We ran rev-vdW-DF2//r2SCAN+rVV10 on the reaction O-[C4H12NSi]* + HfCp(OMe)3 → O-Hf(C5H5)(OMe)2* + [C4H12NSi]OMe (HfCp(OMe)3 = (cyclopentadienyl)trimethoxohafnium) at a full inhibitor layer of bis(dimethylamino)dimethylsilane (bound by SiMe2(NMe2)2 + H* → SiC4H12N* + C2H7N; 2.1 per nm²) on amorphous SiO2 with 4.1 OH per nm² (1.45 nm² cell) (remark: not checked against measurements; an unconfirmed saddle; one patch of a glass that a learned potential made; the slab has a lower form) and found that its transition-state energy (relative to the separated reactants) is 1.12 eV and its activation barrier (from the adsorbed state) is 1.73 eV.